TiI4 adsorbed on the clean Cu(111) surface, undissociated, 1.14 molecules/nm² by vdW-DF2 => shortest interfacial Ti-Cu bond, adsorbate Ti to substrate Cu 2.47 angstrom